At the r²SCAN level, Sc₄TiN₅ in I4/mmm shows an energy of the highest-frequency phonon mode of 84 meV. According to r²SCAN+rVV10, ordered MgSnAs₁.₅P₀.₅ in C2 has a mean vibrational wavenumber of the Mg sublattice of 245 cm^-1, a mean vibrational wavenumber of the Sn sublattice of 135 cm^-1, a mean vibrational wavenumber of the As sublattice of 161 cm^-1 and a mean vibrational wavenumber of the P sublattice of 270 cm^-1. At the r²SCAN level, Li₂PtO₃ in C2/m (evaluated at temperature T = 300 K) shows a κ_ph of 4.3 W/(m K), an isotopically pure κ_ph of 4.3 W/(m K), a lattice thermal conductivity κ_L for 100 nm grains of 3.2 W/(m K), a thermal diffusivity of the lattice of 1.3 mm²/s, a heat capacity at constant volume (C_v) of 3.41 MJ/(m³ K) and a mode-heat-capacity-weighted average anharmonic linewidth as a percentage of frequency of 5.1. At the HSE06 + spin-orbit coupling level, mobile holes (h⁺) in Y₃Si₆N₁₁ in P4bm shows a thermoelectric power at 600 K and a carrier density of 1e+18 cm⁻³ of 654 uV/K, a thermoelectric power at 600 K and a carrier density of 1e+19 cm⁻³ of 456 uV/K, a thermoelectric power at 600 K and a carrier density of 1e+20 cm⁻³ of 261 uV/K and a thermoelectric power at 600 K and a carrier density of 1e+21 cm⁻³ of 84 uV/K.